First-principles data

DFT-r2SCAN predicts that ZrOsP (No. 189) has a mean atomic volume of 15.3 Å3/atom.
r2SCAN+rVV10 predicts that Sc2Ta2W3Re2 (No. 164) has a mean atomic volume of 17.7 Å3/atom.
DFT-HSE06 gives orthorhombic lanthanum indate a computed Eg of 4.34 eV.
RPBE predicts that pyrite-type Ir3Te8 (10-11) (No. 148) has an E_ads(C) from RPBE of 3.80 eV.
DFT-r2SCAN gives WMo2Ni3Pd3 (100) (No. 57) (treated as non-magnetic) a vacuum work function of 4.88 eV.
DFT-r2SCAN predicts that the (001) surface of Co3Sn4 (C2/m) has a surface energy of 1.07 J/m^2.
DFT-r2SCAN predicts that YInTiO5 (101) (No. 62) has a surface energy of 0.97 J/m^2.
DFT-HSE06 predicts that TlAgCd2Se4 (No. 121) has a computed Eg of 0.66 eV.
r2SCAN+rVV10 predicts that Ta28HgTe4Se4 (No. 63) has an enthalpy of formation of -0.26 eV/atom.
DFT-r2SCAN predicts that KBiO2 (No. 15) has a density of 6.08 g cm⁻³, a formation energy ΔEcp relative to the most competing phases of -42 meV/atom and a crystal binding energy relative to isolated atoms of 3.70 eV/atom.
DFT-r2SCAN predicts that Co5Si (No. 59) has a rigidity modulus of 71 GPa and a Young's modulus (Y) of 189 GPa.
r2SCAN+U+rVV10 gives the (201) surface of B-V2O5 (C2/c) a surface energy of 0.71 J/m^2.
a fit to the RPA's screening (on r2SCAN's bands) predicts that BiGaO3 (No. 36) has an inverse screening length μ of 1.37 Å⁻¹.
DFT-r2SCAN predicts that baddeleyite-type scandium oxyfluoride (100) has an IP of 7.67 eV.
DFT-r2SCAN predicts that RhPt5 (10-13) (No. 164) has a surface energy of 1.83 J/m^2.
r2SCAN+rVV10 predicts that LiGdGe30Te24Se8 (No. 1) has a bulk modulus of 38 GPa.
RPBE gives the (001) surface of Co2Au4Al2Si (I4/mmm) (slab: large) a RPBE adsorption energy of COOH of 0.20 eV, a RPBE adsorption energy of HCOO of 0.09 eV and a ΔE_COOH* − ΔE_HCOO* calculated with RPBE of 0.11 eV.
r2SCANh predicts that Tl4Sr8Nb11MoO39N (No. 1) has a computed Eg of 1.97 eV.
DFT-r2SCAN predicts that CaBi2O6 (No. 136) has a rigidity modulus of 58 GPa and a Young's modulus (Y) of 150 GPa.
r2SCAN+rVV10 gives K2B3C3 (No. 150) an enthalpy of formation of 0.09 eV/atom.
DFT-r2SCAN gives Hf12TlInGe4C6 (P-6) a rigidity modulus of 100 GPa and a Young's modulus (Y) of 246 GPa.
DFT-HSE06 predicts that LaReO4(CO3) (No. 14) has a computed direct band gap of 5.31 eV.
B3LYP gives Sr15CaCu32O32 (No. 5) an enthalpy of formation of -1.62 eV/atom.
DFT-r2SCAN gives bismuth orthoborate (BiBO3) (No. 167) a net spin moment of 0.00 μB/atom.
DFT-r2SCAN predicts that SrLa6ThZr6N14 (No. 148) has a computed Eg of 0.00 eV.
r2SCAN, against HSE06's band edges gives a H interstitial in BaCu2Se2 (No. 62) a donor CTL below the CB minimum of 1.07 eV, a defect acceptor level above the valence band edge of 0.84 eV, a depth of the deepest CTL from the closest band edge of 0.84 eV and a formation energy of interstitial H⁺ with the Fermi level at the valence band maximum of 1.30 eV.
DFT-r2SCAN gives Ti29O14N21 (No. 148) a mean atomic volume of 10.1 Å3/atom.
derived from HSE06, and from the study of a defect (r2SCAN+rVV10, against HSE06's band edges, with one trapped carrier's self-interaction removed) predicts that Li on Mg's site in Mg2ZnTe3 (Pnnm) has an energy separation between the dopant's acceptor level and the closer band edge of 0.56 eV.
DFT-r2SCAN predicts that Mg2Zn3TeS4 (No. 1) has a net spin moment of 0.00 μB/atom.
r2SCAN+rVV10 predicts that ZnI2 (P1) has a net spin moment of 0.00 μB/atom.
DFT-r2SCAN predicts that Mn6B5C (No. 38) has a mean atomic volume of 8.3 Å3/atom.
DFT-r2SCAN gives NdRuGeF (No. 129) an enthalpy of formation of -1.90 eV/atom.